Calculated properties

Tetrakis(dimethylamido)hafnium adsorbed on a full inhibitor layer of (diethylamino)trimethylsilane (bound by SiMe3(NEt2) + H* → SiC3H9* + C4H11N; 2.5 per nm²), less one molecule per cell, on non-crystalline HfO2 with 6.7 surface OH groups per square nanometer (1.19 nm² of surface per supercell) was studied in r²SCAN+rVV10 (remark: one patch of a glass that a learned potential made), where its shortest adsorbate–surface H–Hf distance (H of the adsorbate, Hf of the surface) equals 2.71 Å, its Δz of the precursor's Hf from the undisturbed layer's top heavy atom, positive above it equals 0.2 Å and its q_Bader of the adsorbed molecule equals 0.01 e.